DFT results

r2SCAN gives orthorhombic Ba2MoN3 [Cmce] a reflectance at a wavelength of 450 nm of 23 %, a reflectance at a wavelength of 550 nm of 18 %, a reflectance at a wavelength of 633 nm of 23 % and a reflectance at a wavelength of 650 nm of 25 %.
r2SCAN gives monoclinic Au8Ga2Ge [C2/m] a reflectance at a wavelength of 450 nm of 68 %, a reflectance at a wavelength of 550 nm of 74 %, a reflectance at a wavelength of 633 nm of 75 % and a reflectance at a wavelength of 650 nm of 76 %.
r2SCAN predicts that NdFeSi [P4/nmm] has a reflectance at a wavelength of 450 nm of 42 %, a reflectance at a wavelength of 550 nm of 42 %, a reflectance at a wavelength of 633 nm of 47 % and a reflectance at a wavelength of 650 nm of 48 %.
r2SCAN gives tetragonal NiGaAl4 [I4_1/amd] a reflectance at a wavelength of 450 nm of 66 %, a reflectance at a wavelength of 550 nm of 52 %, a reflectance at a wavelength of 633 nm of 45 % and a reflectance at a wavelength of 650 nm of 43 %.
r2SCAN gives tetragonal YTi2Ru3 [P4/mmm] a reflectance at a wavelength of 450 nm of 58 %, a reflectance at a wavelength of 550 nm of 56 %, a reflectance at a wavelength of 633 nm of 59 % and a reflectance at a wavelength of 650 nm of 59 %.
r2SCAN+rVV10 predicts that rock-salt CdTe has a reflectance at a wavelength of 450 nm of 46 %, a reflectance at a wavelength of 550 nm of 42 %, a reflectance at a wavelength of 633 nm of 38 % and a reflectance at a wavelength of 650 nm of 37 %.
r2SCAN predicts that GdNiSn [Pnma] has a reflectance at a wavelength of 450 nm of 42 %, a reflectance at a wavelength of 550 nm of 45 %, a reflectance at a wavelength of 633 nm of 47 % and a reflectance at a wavelength of 650 nm of 47 %.
r2SCAN predicts that SrLaIn6 [P4/mmm] has a reflectance at a wavelength of 450 nm of 72 %, a reflectance at a wavelength of 550 nm of 78 %, a reflectance at a wavelength of 633 nm of 78 % and a reflectance at a wavelength of 650 nm of 78 %.
r2SCAN gives tetragonal BaAu2GaGe [I-4m2] a reflectance at a wavelength of 450 nm of 66 %, a reflectance at a wavelength of 550 nm of 56 %, a reflectance at a wavelength of 633 nm of 62 % and a reflectance at a wavelength of 650 nm of 63 %.
r2SCAN gives orthorhombic LaCuSi3 [Cmmm] a reflectance at a wavelength of 450 nm of 53 %, a reflectance at a wavelength of 550 nm of 55 %, a reflectance at a wavelength of 633 nm of 57 % and a reflectance at a wavelength of 650 nm of 58 %.
r2SCAN gives tetragonal Rh4IrIn5 [P4/mmm] a reflectance at a wavelength of 450 nm of 45 %, a reflectance at a wavelength of 550 nm of 47 %, a reflectance at a wavelength of 633 nm of 49 % and a reflectance at a wavelength of 650 nm of 50 %.
r2SCAN gives tetragonal Ru2AlP [P4/mmm] a reflectance at a wavelength of 450 nm of 51 %, a reflectance at a wavelength of 550 nm of 41 %, a reflectance at a wavelength of 633 nm of 38 % and a reflectance at a wavelength of 650 nm of 38 %.
r2SCAN gives V6RuGe [Pm-3] a reflectance at a wavelength of 450 nm of 60 %, a reflectance at a wavelength of 550 nm of 64 %, a reflectance at a wavelength of 633 nm of 64 % and a reflectance at a wavelength of 650 nm of 66 %.
r2SCAN predicts that orthorhombic CoZn [Pmma] has a reflectance at a wavelength of 450 nm of 53 %, a reflectance at a wavelength of 550 nm of 58 %, a reflectance at a wavelength of 633 nm of 62 % and a reflectance at a wavelength of 650 nm of 62 %.
r2SCAN gives IrZn2 [I4/mmm] a reflectance at a wavelength of 450 nm of 47 %, a reflectance at a wavelength of 550 nm of 48 %, a reflectance at a wavelength of 633 nm of 55 % and a reflectance at a wavelength of 650 nm of 56 %.
r2SCAN predicts that Sc3RhN [Cmcm] has a reflectance at a wavelength of 450 nm of 40 %, a reflectance at a wavelength of 550 nm of 36 %, a reflectance at a wavelength of 633 nm of 45 % and a reflectance at a wavelength of 650 nm of 47 %.